First-principles data

Formula	Case	Functional	Remark	Result
dried amorphous SiO2, with strained, exposed Si and 1.4 free OH per nm²	C atom (in C2H5S; bonded to 3 H and C) of reacted EtSH (split into C2H5S (on Si) and H (on O)), coverage 0.69 per nm²	r2SCAN ΔSCF on r2SCAN+rVV10 geometries	not checked against measurements; one small patch, and a learned potential made the glass; the surface is metastable, as it has a lower form; other products may be lower	core-level C 1s binding-energy shift (relative to C bonded to 3 H and C in gaseous EtSH) -0.91 eV; initial-state part of the C 1s shift (relative to C bonded to 3 H and C in gaseous EtSH) 0.01 eV; final-state (screening) part of the C 1s shift (relative to C bonded to 3 H and C in gaseous EtSH) -0.92 eV
Si(100)-(2×1), with one OH and one H on each dimer, and every OH on the same side of the row	C atom (in C5H2F6O2; bonded to O and 2 C, and to Si of the surface) of reacted hexafluoroacetylacetone (enol) (inserted into a surface Si-Si bond), coverage 0.85 per nm²	PBEsol ΔSCF on r2SCAN+rVV10 geometries	not checked against measurements; other products may be lower	core-level C 1s binding-energy shift (relative to C bonded to O and 2 C in gaseous Hhfac, 1.31, 1.36 and 1.52 Å from its heavy neighbours) -2.99 eV
OH-terminated amorphous HfO2 (6.7 OH nm⁻²)	C atom (bonded to 3 H and N; one of 8 alike) of intact adsorbed Zr(NMe2)4, at a coverage of 0.84/nm²	HSE06 ΔSCF on r2SCAN+rVV10 geometries	not checked against measurements; one small patch, and a learned potential made the glass; at best metastable, as a reacted form is lower; a bond of the surface opens	core-level C 1s binding-energy shift (relative to C bonded to 3 H and N in gaseous Zr(NMe2)4) -0.45 eV